Calculated properties

1. low-density non-crystalline InGaZnO₄ (mass density 5.24 g/cm³), O atom (bonded to 1 Ga and 3 Zn; 2.88 Å from the defect) at an O vacancy holding two H (charge 0; as two H on metals; the missing O was bonded to 2 In and 2 Zn; nearest metals Zn at 2.1 Å, In at 2.2 Å, Zn at 2.6 Å, In at 3.2 Å and Ga at 3.4 Å): r²SCAN (remark: not checked against measurements; a learned potential made the glass; includes a lasting rearrangement of the glass; with the core hole its sign may differ) O 1s binding energy shift in the initial-state approximation, relative to the O mean in the pristine film 0.00 eV, O 1s BE shift (initial state only, same atom, defective minus pristine) -0.01 eV